Simulation summary

According to r²SCAN+rVV10, Zn_3 cluster on the hydroxylated (-111) surface of monoclinic HfO2 with 2.3 nm⁻² terminal OH and 2.3 nm⁻² bridging OH (lowest in energy among the flat-lying isomers) has a minimum intra-cluster Zn-Zn bond length of 2.54 Å, a closest contact with a surface O atom of 2.16 Å, a qB(cluster) of 0.26 e, a net spin magnetisation of the cluster by Hirshfeld partitioning of 0.0 μB and an E_adh (vs. isolated cluster at its as-adsorbed geometry, positive if bound) of 1.45 eV.